monoclinic GeSi$_{2}$N$_{4}$ [Cc] / HSE06 / calculated band gap 5.38 eV
delafossite CuRhO$_{2}$ [R$\bar{3}$m], temperature: 300 / HSE06 / HSE06 lattice thermal conductivity κ$_{lat}$ in the c direction at 300 K from the phonon Boltzmann equation 99.98 W/(m·K)
rhombohedral Li$_{3}$La$_{6}$ZnIn$_{3}$Se$_{16}$ [R3c], temperature: 300 / r2SCAN / c-axis lattice thermal conductivity at 300 K from the Boltzmann transport equation with r2SCAN 1.04 W/(m·K)
orthorhombic lead hafnium oxide [Pbam] / r2SCAN / bulk modulus B$_{0}$ 135 GPa; vs experiment: bulk modulus = 142 GPa (orthorhombic perovskite)
monoclinic Ag$_{2}$ZnGeTe$_{4}$ [Pc] / HSE06+D3 / net magnetization 0.00 μB/atom
orthorhombic Sc$_{3}$Se$_{4}$ [Cmmm] / r2SCAN+rVV10 / bulk modulus B$_{0}$ 69 GPa
tetragonal Ti$_{4}$VC$_{4}$ [I4/m] / r2SCAN / average volume per atom 11.0 A^3/atom
monoclinic lanthanum orthoborate [Cc] / r2SCAN / modulus of elasticity in shear 40 GPa / E-modulus 103 GPa
monoclinic Ge$_{4}$Si$_{5}$O$_{18}$ [C2] / r2SCAN / bulk modulus B$_{0}$ 41 GPa
orthorhombic copper sesquioxide (311) [Fdd2] / r2SCAN+U (remark: may be polar) / surface energy γ 0.87 J/m2
rhombohedral DyGa$_{3}$ [R$\bar{3}$m] / r2SCAN / bulk modulus B$_{0}$ 78 GPa
trigonal Cs$_{3}$Sc(PO$_{4}$)$_{2}$ [P$\bar{3}$m1] / G0W0 with spin-orbit coupling / calculated band gap 7.62 eV